DFT results

According to GW (G0W0 from PBE), ScGe2SbTe5 (space group P3m1) (-3% biaxial strain in the (0001) plane) has a calculated smallest direct gap of 0.523 eV.
According to HSE06, InGa3As3Sb (space group Cm, No. 8) has a calculated smallest direct gap of 0.739 eV.